the reaction WHCl5* + H* → WCl5* + H2* on W(110) | harmonic transition-state theory on r2SCAN+rVV10//rev-vdW-DF2 (remark: the same calculation in rev-vdW-DF2 missed its lab check on barriers; a pose with a barely broken bond is lower; only an estimate, as no saddle converged) | log10 of the forward rate constant in s⁻¹ (200 °C, per site at unit coverages): -6.8 | log10 of the forward rate constant in s⁻¹ (300 °C, per site at unit coverages): -3.5 | log10 of the forward rate constant in s⁻¹ (400 °C, per site at unit coverages): -1.1
the reaction CH3NCH2* → CH3NCH* + H* on Si-terminated NiSi2(111) | harmonic transition-state theory on rev-vdW-DF2 (remark: this method missed its lab check on barriers) | log10 of the forward rate constant in s⁻¹ (200 °C): 5.3 | log10 of the forward rate constant in s⁻¹ (300 °C): 6.7 | log10 of the forward rate constant in s⁻¹ (400 °C): 7.6 | log10 of the backward rate constant in s⁻¹ (300 °C, per site at unit coverages): 8.5 | log10 of the reaction probability per collision from the gas (300 °C): -0.1
CHNH2* dissociation to CHNH* + H* at the (0001) surface of ruthenium | harmonic transition-state theory on rev-vdW-DF2 (remark: this method missed its lab check on barriers) | log10 of the forward rate constant in s⁻¹ (200 °C): 4.1 | log10 of the forward rate constant in s⁻¹ (300 °C): 5.7 | log10 of the forward rate constant in s⁻¹ (400 °C): 6.9 | log10 of the backward rate constant in s⁻¹ (300 °C, per site at unit coverages): 0.4
reaction H2* → 2 H* on Ni/Si-terminated NiSi(111) precovered with 5.2 H per nm², 1.16 nm² of surface per periodic cell | harmonic transition-state theory on r2SCAN+rVV10//rev-vdW-DF2 (remark: the same calculation in rev-vdW-DF2 missed its lab check on clean surfaces' barriers; the layer rearranges into a higher form than its reference, and a lower one may exist; the search may have missed a lower arrangement of the layer) | log10 of the forward rate constant in s⁻¹ (200 °C): 8.1 | log10 of the forward rate constant in s⁻¹ (300 °C): 9.1 | log10 of the forward rate constant in s⁻¹ (400 °C): 9.7 | log10 of the backward rate constant in s⁻¹ (300 °C, per site at unit coverages): 9.7 | log10 of the reaction probability per collision from the gas (300 °C, if the layer doesn't block it): -4.7
reaction COH* → OH* + C* on Si-terminated hexagonal MoSi2(10-11) | harmonic transition-state theory on RPBE//rev-vdW-DF2 | log10 of the forward rate constant in s⁻¹ (200 °C): 3.2 | log10 of the forward rate constant in s⁻¹ (300 °C): 4.8 | log10 of the forward rate constant in s⁻¹ (400 °C): 6.0 | log10 of the backward rate constant in s⁻¹ (300 °C, per site at unit coverages): -5.8
*COH → *CO + *H on RuAl(100) (Al-terminated) | harmonic transition-state theory on rev-vdW-DF2 (remark: this method missed its lab check on barriers) | log10 of the forward rate constant in s⁻¹ (200 °C): 5.3 | log10 of the forward rate constant in s⁻¹ (300 °C): 6.6 | log10 of the forward rate constant in s⁻¹ (400 °C): 7.5 | log10 of the backward rate constant in s⁻¹ (300 °C, per site at unit coverages): -3.6
reaction Al(CH3CH(CH2)CH3)3* → Al(CH3CH(CH2)CH3)2* + CH3CH(CH2)CH3* on Al-terminated Al3Ta(110) | harmonic transition-state theory on RPBE//rev-vdW-DF2 (remark: the reactant is unbound in this method, so this means little) | log10 of the forward rate constant in s⁻¹ (200 °C): 12.1 | log10 of the forward rate constant in s⁻¹ (300 °C): 12.1 | log10 of the forward rate constant in s⁻¹ (400 °C): 12.2
C2H4(ads) → 2 CH2(ads) on Mo5Si3(110) with Si termination | harmonic transition-state theory on r2SCAN+rVV10//rev-vdW-DF2 (remark: the same calculation in rev-vdW-DF2 missed its lab check on barriers) | log10 of the forward rate constant in s⁻¹ (200 °C): -3.1 | log10 of the forward rate constant in s⁻¹ (300 °C): -0.3 | log10 of the forward rate constant in s⁻¹ (400 °C): 1.6 | log10 of the backward rate constant in s⁻¹ (300 °C, per site at unit coverages): 1.2 | log10 of the reaction probability per collision from the gas (300 °C): -3.4
the reaction AlClI* → AlI* + Cl* on Al-terminated θ-CuAl2(001) | harmonic transition-state theory on rev-vdW-DF2 (remark: this method missed its lab check on barriers) | log10 of the forward rate constant in s⁻¹ (200 °C): 9.0 | log10 of the forward rate constant in s⁻¹ (300 °C): 9.6 | log10 of the forward rate constant in s⁻¹ (400 °C): 10.1 | log10 of the backward rate constant in s⁻¹ (300 °C, per site at unit coverages): 10.4
reaction cyclo[C(CCH3)CCHCHCH]* → cyclo[CCCHCHCH]* + CH3C* on Si-terminated CoSi2(111) | harmonic transition-state theory on optB88-vdW//rev-vdW-DF2 (remark: the same calculation in rev-vdW-DF2 missed its lab check on barriers) | log10 of the forward rate constant in s⁻¹ (200 °C): 0.5 | log10 of the forward rate constant in s⁻¹ (300 °C): 2.8 | log10 of the forward rate constant in s⁻¹ (400 °C): 4.4 | log10 of the backward rate constant in s⁻¹ (300 °C, per site at unit coverages): 8.9
the reaction CH3C(O)CHCHCHCH* + O* → CH2C(O)CHCHCHCH* + OH* on Ir(211) | harmonic transition-state theory on r2SCAN+rVV10//rev-vdW-DF2 (remark: the same calculation in rev-vdW-DF2 missed its lab check on barriers; the barrier may be too low, as DFT didn't follow the whole path) | log10 of the forward rate constant in s⁻¹ (200 °C, per site at unit coverages): 0.5 | log10 of the forward rate constant in s⁻¹ (300 °C, per site at unit coverages): 2.6 | log10 of the forward rate constant in s⁻¹ (400 °C, per site at unit coverages): 4.1 | log10 of the backward rate constant in s⁻¹ (300 °C, per site at unit coverages): -1.5
the reaction H2O* + O* → 2 OH* on Ni-terminated δ-Ni2Si(100) (axes b < a < c) | harmonic transition-state theory on rev-vdW-DF2 (remark: this method missed its lab check on barriers) | log10 of the forward rate constant in s⁻¹ (200 °C, per site at unit coverages): 8.8 | log10 of the forward rate constant in s⁻¹ (300 °C, per site at unit coverages): 9.2 | log10 of the forward rate constant in s⁻¹ (400 °C, per site at unit coverages): 9.5 | log10 of the backward rate constant in s⁻¹ (300 °C, per site at unit coverages): 7.1
dissociation of adsorbed O2 into 2 adsorbed O atoms on Co/Si-terminated CoSi(100) | harmonic transition-state theory on r2SCAN+rVV10//rev-vdW-DF2 (remark: the same calculation in rev-vdW-DF2 missed its lab check on barriers; it probably has a faster way to split; the slab's lower magnetic state isn't used) | log10 of the forward rate constant in s⁻¹ (200 °C): 10.9 | log10 of the forward rate constant in s⁻¹ (300 °C): 11.3 | log10 of the forward rate constant in s⁻¹ (400 °C): 11.6 | log10 of the backward rate constant in s⁻¹ (300 °C, per site at unit coverages): -19.7 | log10 of the reaction probability per collision from the gas (300 °C): 0.0
the reaction Ir(CH2CHCH)* → Ir* + CH2CHCH* on Al/Ir-terminated IrAl(110) | harmonic transition-state theory on optB88-vdW//rev-vdW-DF2 (remark: the same calculation in rev-vdW-DF2 missed its lab check on barriers) | log10 of the forward rate constant in s⁻¹ (200 °C): 0.3 | log10 of the forward rate constant in s⁻¹ (300 °C): 2.6 | log10 of the forward rate constant in s⁻¹ (400 °C): 4.2 | log10 of the backward rate constant in s⁻¹ (300 °C, per site at unit coverages): 9.5
bond cleavage in Ta(CH3)(NH3)Cl2* yielding Ta(CH3)(NH2)Cl2* + H* on ε-TaN(10-11) terminated by N atoms | harmonic transition-state theory on RPBE//rev-vdW-DF2 | log10 of the forward rate constant in s⁻¹ (200 °C): 6.9 | log10 of the forward rate constant in s⁻¹ (300 °C): 8.1 | log10 of the forward rate constant in s⁻¹ (400 °C): 8.8 | log10 of the backward rate constant in s⁻¹ (300 °C, per site at unit coverages): -3.5
the reaction Mo(Cp)* + O* → Mo* + cyclo[CH(O)CHCHCHCH]* on Mo(110) | harmonic transition-state theory on optB88-vdW//rev-vdW-DF2 (remark: the same calculation in rev-vdW-DF2 missed its lab check on barriers; the saddle has no imaginary mode on a rigid slab; the saddle is only one stage's, and another may be higher; a lower path, on which other bonds change too, may exist; the barrier may be far too high, as the path may not begin at the reactant's lowest pose; DFT didn't follow the whole path) | log10 of the forward rate constant in s⁻¹ (200 °C, per site at unit coverages): -12.1 | log10 of the forward rate constant in s⁻¹ (300 °C, per site at unit coverages): -7.9 | log10 of the forward rate constant in s⁻¹ (400 °C, per site at unit coverages): -5.0 | log10 of the backward rate constant in s⁻¹ (300 °C, per site at unit coverages): 6.8
the reaction SiCl2N(CH3)2* → SiClN(CH3)2* + Cl* on Si-terminated TiSi(210) (axes b < c < a) | harmonic transition-state theory on r2SCAN+rVV10//rev-vdW-DF2 (remark: the same calculation in rev-vdW-DF2 missed its lab check on barriers) | log10 of the forward rate constant in s⁻¹ (200 °C): 12.1 | log10 of the forward rate constant in s⁻¹ (300 °C): 12.2 | log10 of the forward rate constant in s⁻¹ (400 °C): 12.3 | log10 of the backward rate constant in s⁻¹ (300 °C, per site at unit coverages): 10.1
CH4_ad → CH3_ad + H_ad on Al-terminated γ-TiAl (110) | harmonic transition-state theory on r2SCAN+rVV10//rev-vdW-DF2 (remark: the same calculation in rev-vdW-DF2 missed its lab check on barriers; the slab's lower magnetic state isn't used) | log10 of the forward rate constant in s⁻¹ (200 °C): -4.4 | log10 of the forward rate constant in s⁻¹ (300 °C): -1.8 | log10 of the forward rate constant in s⁻¹ (400 °C): -0.1 | log10 of the reaction probability per collision from the gas (300 °C): -13.4
HCHO* dissociation to HCO* + H* at the (111) surface of nickel | harmonic transition-state theory on optB88-vdW//rev-vdW-DF2 (remark: the same calculation in rev-vdW-DF2 missed its lab check on barriers) | log10 of the forward rate constant in s⁻¹ (200 °C): 10.2 | log10 of the forward rate constant in s⁻¹ (300 °C): 10.8 | log10 of the forward rate constant in s⁻¹ (400 °C): 11.2 | log10 of the backward rate constant in s⁻¹ (300 °C, per site at unit coverages): 6.7 | log10 of the reaction probability per collision from the gas (300 °C): 0.0
dissociation of adsorbed AlH(Me-amd) into adsorbed AlH and adsorbed Me-amd on Rh(111), Me-amd: N,N'-dimethylacetamidinate | harmonic transition-state theory on r2SCAN+rVV10//rev-vdW-DF2 (remark: the same calculation in rev-vdW-DF2 missed its lab check on barriers; DFT didn't follow the whole path; the slab's lower magnetic state isn't used) | log10 of the forward rate constant in s⁻¹ (200 °C): 2.5 | log10 of the forward rate constant in s⁻¹ (300 °C): 3.9 | log10 of the forward rate constant in s⁻¹ (400 °C): 4.9 | log10 of the backward rate constant in s⁻¹ (300 °C, per site at unit coverages): 11.5
Cl elimination from adsorbed cyclo[CH(SiCl)CHCHCHCH] to adsorbed cyclo[CH(Si)CHCHCHCH] plus adsorbed Cl on the Si-terminated TaSi2(10-12) surface | harmonic transition-state theory on r2SCAN+rVV10//rev-vdW-DF2 (remark: the same calculation in rev-vdW-DF2 missed its lab check on barriers) | log10 of the forward rate constant in s⁻¹ (200 °C): 8.6 | log10 of the forward rate constant in s⁻¹ (300 °C): 9.3 | log10 of the forward rate constant in s⁻¹ (400 °C): 9.7 | log10 of the backward rate constant in s⁻¹ (300 °C, per site at unit coverages): 4.8
the reaction NiCp(NO)* + H* → Ni(NO)* + CpH* on Al/Ni-terminated NiAl(110) | harmonic transition-state theory on optB88-vdW//rev-vdW-DF2 (remark: the same calculation in rev-vdW-DF2 missed its lab check on barriers; the saddle is only one stage's, and another may be higher; DFT didn't follow the whole path) | log10 of the forward rate constant in s⁻¹ (200 °C, per site at unit coverages): -6.5 | log10 of the forward rate constant in s⁻¹ (300 °C, per site at unit coverages): -2.9 | log10 of the forward rate constant in s⁻¹ (400 °C, per site at unit coverages): -0.3 | log10 of the backward rate constant in s⁻¹ (300 °C, per site at unit coverages): 10.8
elementary step AlH2* + CoCl2* → AlH2Cl* + CoCl* on Al/Co-terminated CoAl(110) | harmonic transition-state theory on r2SCAN+rVV10//rev-vdW-DF2 (remark: the same calculation in rev-vdW-DF2 missed its lab check on barriers; the energy of spin polarization is rev-vdW-DF2's; may be too high, as its change with spin is borrowed; the saddle is only one stage's, and another may be higher; DFT didn't follow the whole path; the slab's lower magnetic state isn't used) | log10 of the forward rate constant in s⁻¹ (200 °C, per site at unit coverages): 9.6 | log10 of the forward rate constant in s⁻¹ (300 °C, per site at unit coverages): 10.1 | log10 of the forward rate constant in s⁻¹ (400 °C, per site at unit coverages): 10.5
the reaction SiBrCl3* → SiBrCl2* + Cl* on Si-terminated C54-TiSi2(111) | harmonic transition-state theory on rev-vdW-DF2 (remark: this method missed its lab check on barriers) | log10 of the forward rate constant in s⁻¹ (200 °C): 6.5 | log10 of the forward rate constant in s⁻¹ (300 °C): 7.6 | log10 of the forward rate constant in s⁻¹ (400 °C): 8.3 | log10 of the backward rate constant in s⁻¹ (300 °C, per site at unit coverages): 0.3 | log10 of the reaction probability per collision from the gas (300 °C): -5.7
the reaction 2 NH* → NH2* + N* on Mo/N-terminated β-Mo2N(001) | harmonic transition-state theory on optB88-vdW//rev-vdW-DF2 (remark: the same calculation in rev-vdW-DF2 missed its lab check on barriers; a much lower path may exist) | log10 of the forward rate constant in s⁻¹ (200 °C, per site at unit coverages): -9.0 | log10 of the forward rate constant in s⁻¹ (300 °C, per site at unit coverages): -5.2 | log10 of the forward rate constant in s⁻¹ (400 °C, per site at unit coverages): -2.5 | log10 of the backward rate constant in s⁻¹ (300 °C, per site at unit coverages): -3.1
Al(CH3CH(CH3)O)(C2H5)* → Al(C2H5)* + CH3CH(CH3)O* on the Al-terminated Al3Ti(110) surface | harmonic transition-state theory on optB88-vdW//rev-vdW-DF2 (remark: the same calculation in rev-vdW-DF2 missed its lab check on barriers; the saddle has no imaginary mode on a rigid slab) | log10 of the forward rate constant in s⁻¹ (200 °C): 6.9 | log10 of the forward rate constant in s⁻¹ (300 °C): 7.9 | log10 of the forward rate constant in s⁻¹ (400 °C): 8.6 | log10 of the backward rate constant in s⁻¹ (300 °C, per site at unit coverages): 10.8
the reaction SiHCl2* → SiHCl* + Cl* on Si-terminated Mo3Si(110) | harmonic transition-state theory on r2SCAN+rVV10//rev-vdW-DF2 (remark: the same calculation in rev-vdW-DF2 missed its lab check on barriers) | log10 of the forward rate constant in s⁻¹ (200 °C): 10.6 | log10 of the forward rate constant in s⁻¹ (300 °C): 10.9 | log10 of the forward rate constant in s⁻¹ (400 °C): 11.2 | log10 of the backward rate constant in s⁻¹ (300 °C, per site at unit coverages): 10.3
CH3CH(CH3)O* dissociation to CH3C(CH3)O* + H* at the (111) surface of copper | harmonic transition-state theory on optB88-vdW//rev-vdW-DF2 (remark: the same calculation in rev-vdW-DF2 missed its lab check on barriers) | log10 of the forward rate constant in s⁻¹ (200 °C): 2.7 | log10 of the forward rate constant in s⁻¹ (300 °C): 4.6 | log10 of the forward rate constant in s⁻¹ (400 °C): 6.0 | log10 of the backward rate constant in s⁻¹ (300 °C, per site at unit coverages): 7.0
the reaction CH3NH* → CH3N* + H* on Si-terminated PtSi(011) (axes b < a < c) | harmonic transition-state theory on rev-vdW-DF2 (remark: this method missed its lab check on barriers) | log10 of the forward rate constant in s⁻¹ (200 °C): -4.7 | log10 of the forward rate constant in s⁻¹ (300 °C): -1.7 | log10 of the forward rate constant in s⁻¹ (400 °C): 0.5
decomposition of chemisorbed or physisorbed Al(C2H5)3F to surface-bound Al(C2H5)3 and F on Al/Rh-terminated RhAl(110) | harmonic transition-state theory on r2SCAN+rVV10//rev-vdW-DF2 (remark: the same calculation in rev-vdW-DF2 missed its lab check on barriers; a bond is so stretched that an adsorbate may be little more than its pieces) | log10 of the forward rate constant in s⁻¹ (200 °C): 7.1 | log10 of the forward rate constant in s⁻¹ (300 °C): 8.1 | log10 of the forward rate constant in s⁻¹ (400 °C): 8.8
Al–Cl bond cleavage (Al(N(CH3)2)3Cl* → Al(N(CH3)2)3* + Cl*) on the Al/Sc termination of Al3Sc(111) | harmonic transition-state theory on r2SCAN+rVV10//rev-vdW-DF2 (remark: the same calculation in rev-vdW-DF2 missed its lab check on barriers) | log10 of the forward rate constant in s⁻¹ (200 °C): 7.4 | log10 of the forward rate constant in s⁻¹ (300 °C): 8.7 | log10 of the forward rate constant in s⁻¹ (400 °C): 9.6 | log10 of the backward rate constant in s⁻¹ (300 °C, per site at unit coverages): 5.6